A surface Ti atom (bonded to 5 O, and to O of the adsorbate; 0.8 Å below the adsorbate-free surface's top heavy atom) beside intact adsorbed CoCp(CO)2 on bare anatase TiO2(101) (coverage 0.86 per nm²) was studied in PBEsol ΔSCF on r2SCAN+rVV10 geometries (remark: its lab check passed, but had no case like this; its calibration, in a metal, may not carry over; less sure, as electrons probably drifted into a level that the hole pulls down; less sure for a transition metal in a compound), where its core-level Ti 2p3/2 binding energy (from the vacuum level of the adsorbate-free surface, calibrated to one measured line) equals 462.95 eV.
A surface Ti atom (bonded to 5 N, and to O of the adsorbate; level with the adsorbate-free surface's top heavy atom; one of 3 alike) beside the adsorbed product of the step Ti(OiPr)4 → Ti(OiPr)3* + OiPr* on pristine TiN (100) facet (surface coverage 0.86 nm⁻²) was studied in r2SCAN ΔSCF on r2SCAN+rVV10 geometries (remark: its lab check passed, but had no case like this; not fully relaxed in its magnetic state; its calibration, in a metal, may not carry over; the product may have lower forms), where its core-level Ti 2p3/2 binding energy (from the Fermi level, calibrated to one measured line) equals 454.97 eV.